DFT results

(001)-oriented AgCu3In surface (#2), 6.1 Å thick film; HSEsol (remark: doubtful); mean density of states in a window of roughly ±0.2 eV centred on EF 0.254 states/eV per atom
ordered LuSe0.75S0.25 (#221); PET-MAD-S 1.6 (machine-learned potential); Hill-averaged shear modulus GH 37.47 GPa; E_Hill 98.73 GPa; ω_max(Γ) of the simulation cell 227.6 1/cm; alloy formation enthalpy from the Fm-3m parent compounds LuS and LuSe 24.21 meV atom⁻¹; ν (Hill average) 0.318; longitudinal acoustic velocity (polycrystalline average) 3.869 km s⁻¹
Cd3S4Te2Zn3 (#8), neutral Te-on-Zn antisite defect (site 1 of 3), 36 atoms per supercell; HSE06; computed largest gap near EF 1.298 eV; computed gap between the highest occupied and lowest unoccupied levels 1.298 eV
CuGa4AlO8 (F-43m), neutral O vacancy (next to 1 Cu and 3 Ga), 28-atom cell, from the pure elements; HSE06 (remark: doubtful: it includes the strain energy of another functional's geometry); ΔEf 3.81 eV
CeGe3Ir (#107); HISS; computed band gap 0.00 eV [expt.: band gap = 0 eV (BaNiSn3 type, a metal, no gap)]
ordered Si0.5Ge0.25Sn0.25 (#25), neutral Ge vacancy (next to 4 Si), relative to the pure elements, supercell of 32 atoms; HSE06 (remark: doubtful: it includes the strain energy of another functional's geometry); ΔEf 3.81 eV
In2Te3 (#12), isolated sheet, 1 ML; HISS; ionization potential (IP) 5.48 eV
P3SSc4 (#65); LAK; mean density of states in a window of roughly ±0.4 eV centred on EF 0.231 states/eV per atom
Al2BiSbO8 (Cmmm), neutral Al vacancy, 24-atom cell, from the pure elements; SevenNet-l3i5 (machine-learned potential); ΔEf 12.30 eV
Cs4TlCl5 (I4), (110) surface, 22.7 Å film; HSE06; γ_surf 0.15 J/m2
MoS4Te2W2, neutral S vacancy (site 4 of 4) in a sheet, 27 atoms per supercell; r2SCAN (remark: doubtful); electron affinity (EA) 3.80 eV
GeScSe (#129); HSE06; mean density of states in a window of roughly ±0.4 eV centred on EF 0.265 states/eV per atom
Ti6Ir7Al16 (Fm-3m), Au substituting for Ir (site 1 of 2), 1 in 7; HSE06; substitution energy 0.95 eV
InGaAl8As8Sb2 (Pm); MACE-MPA-0+D3(BJ) (machine-learned potential); longitudinal acoustic velocity (polycrystalline average) 5.206 km s⁻¹; shear sound speed (polycrystalline) 2.653 km s⁻¹; elastic Debye temperature θD 305.5 K
Ir2Rh3 (#2), neutral Rh vacancy (site 3 of 3), Rh-rich limit, 30-atom supercell; r2SCAN; ΔEf 1.81 eV
Ag3ScZn2 (#194); SevenNet-0 (machine-learned potential); compression modulus 80 GPa